Computed values

## Mo(110) + (2×1)-O(3-fold hollow) at θ = 1/2, reaction MoCl5 → MoCl4* + Cl* at a full inhibitor layer of butanethiol (bound by BuSH → C4H9S* + ½ H2; 5.0 per nm²), less one molecule per cell,, slab cell with a surface area of 1.82 nm²
r2SCAN+rVV10 results
remark: an unconfirmed saddle; the reference layer relaxed to a lower form
reacting Mo-Cl distance at the transition state (shorter of two): 2.48 Å
reacting Mo-Cl distance at the transition state (longer of two): 3.42 Å
reacting Mo-O distance at the transition state: 4.02 Å

## clean TiN(100), reaction MoO2Cl2 → MoO2Cl* + Cl* at a full inhibitor layer of iodoethane (bound by EtI → C2H5* + I*; 1.7 per nm²), slab cell with a surface area of 1.78 nm²
r2SCAN+rVV10 results
reacting Mo-Cl distance at the transition state: 3.77 Å
reacting Cl-Ti distance at the transition state: 2.67 Å

## clean NiAl(110), reaction MoCl5 → MoCl4* + Cl* at a full inhibitor layer of butanethiol (bound by BuSH → C4H9S* + ½ H2; 6.5 per nm²), slab cell with a surface area of 0.92 nm²
r2SCAN+rVV10 results
remark: a surface atom is drawn up, over an unknown barrier; an unconfirmed saddle; the inhibitors move aside, over an unknown barrier
reacting Mo-Cl distance at the transition state: 3.16 Å
reacting Mo-Al distance at the transition state: 3.06 Å
reacting Cl-Al distance at the transition state: 2.17 Å

## pristine W(110), reaction MoCl5 → MoCl4* + Cl* at a full inhibitor layer of acetone (bound by acetone → C3H5O* + ½ H2; 4.7 per nm²), slab cell with a surface area of 1.48 nm²
r2SCAN+rVV10 results
remark: an unconfirmed saddle; the inhibitors move aside, over an unknown barrier
reacting Mo-Cl distance at the transition state: 2.49 Å
reacting Cl-W distance at the transition state: 3.03 Å

## NiSi(010) without adsorbates, in the Pnma convention that takes b as the shortest axis, reaction MoCl5 → MoCl4* + Cl* at a full inhibitor layer of butanethiol (bound by BuSH → C4H9S* + H*; 4.4 per nm²), slab cell with a surface area of 1.13 nm²
r2SCAN+rVV10 results
remark: the slab has a lower form
reacting Mo-Cl distance at the transition state: 3.10 Å
reacting Mo-Si distance at the transition state: 5.17 Å
reacting Cl-Si distance at the transition state: 2.79 Å

## pristine Cu(110), reaction MoCl5 → MoCl4* + Cl* at a full inhibitor layer of (dimethylamino)trimethylsilane (bound by SiMe3(NMe2) → SiC5H14N* + ½ H2; 1.9 per nm²), slab cell with a surface area of 1.08 nm²
r2SCAN+rVV10 results
remark: an unconfirmed saddle; the inhibitors move aside, over an unknown barrier
reacting Mo-Cl distance at the transition state: 4.41 Å
reacting Mo-Cu distance at the transition state: 2.75 Å
reacting Cl-Cu distance at the transition state: 3.18 Å

## pristine Pt(111), reaction MoO2Cl2 → MoO2Cl* + Cl* at a full inhibitor layer of acetic acid (bound by AcOH → C2H3O2* + ½ H2; 7.2 per nm²), less one molecule per cell,, slab cell with a surface area of 1.67 nm²
r2SCAN+rVV10 results
remark: an inhibitor lifts off the surface, over an unknown barrier; includes a rearrangement of the surface; the inhibitors move aside, over an unknown barrier
reacting Mo-Cl distance at the transition state: 3.34 Å
reacting Cl-Pt distance at the transition state: 2.41 Å